First-principles data

formula, system, functional, remark, "initial-state Ga 2p BE shift vs. pristine bulk (2-atom average, 3.0 Å from defect center, 3rd highest value of 3 site types there) [eV]", "mean initial-state Ga 2p binding energy shift from the pristine crystal for 2 atoms at 3.0 Å from the defect centre, 2nd highest in value of 3 inequivalent sets there [eV]", "Ga 2p binding energy shift from the defect-free crystal in the initial-state approximation, for one atom 3.0 Å from the defect centre (highest value of 3 site types at this distance) [eV]", "initial-state shift in Ga 2p core-electron binding energy (ΔCEBE) from its perfect-crystal value, for a single atom 3.1 Å from the defect center [eV]", "initial-state Ga 2p core-level binding-energy shift relative to the perfect crystal, averaged over 2 atoms 3.7 Å from the defect center [eV]"
monoclinic gallium oxide, "lithium-lithium pair (Liᵢ–Li_{Ga}), q = -1, 6-fold coordinated Ga site, host Ga–O bond lengths 1.94–2.08 Å", r2SCAN, "such values missed their lab check, which had only other elements", -0.57, -0.46, -0.09, -0.49, -0.62